oxygen-modified β-Si₃N₄(101̄0) (formerly bare, 2 N substituted by 3 O, 6.0 per nm²), recoil ejection of SiO from the surface, SiO with its shared ligands kicked outward normal to the surface, its Si bonded to 3 surface O atoms and its O atoms making 1 bonds to surface Si, Si 2.42 Å under the uppermost atom, 1.32 nm², 0 K, one run at 29.02 eV recoil | r2SCAN molecular dynamics | highest force resisting detachment of SiO from the surface: 8.84 eV/Å | outward z-displacement of SiO at the point of maximum force: 1.28 Å | polar ejection angle θ of SiO at the moment of escape: 68 ° | in-plane COM kinetic energy of the outgoing SiO as it escapes the surface: 2.04 eV | ro-vibrational KE of SiO upon detachment from the surface: 0.45 eV | slab kinetic energy as SiO clears the surface: 5.75 eV